Calculated properties

TPSS run on In2GaAlS6 (R3) finished: computed E_gap = 1.2 eV